Calculated properties

Formula  Space group  System  Method  Energy of formation of the defect with the Fermi energy at the gap centre, in the growth limit that favours it [eV]
rhombohedral Ag2SiTeO6  R3  Sb-on-Te substitution  the study of a defect (r2SCAN+rVV10, against HSE06's band edges, with one trapped carrier's self-interaction removed)  1.13
trigonal SiBCP  P3m1  interstitial H  the study of a defect (r2SCAN, against HSE06's band edges)  2.30
trigonal PtGe2Te2I4  P-3m1  Cu-on-Ge substitution  the study of a defect (r2SCAN+rVV10, against HSE06's band edges)  -0.46
2H-carborundum  -  interstitial H  the study of a defect (r2SCAN, against HSE06's band edges)  3.00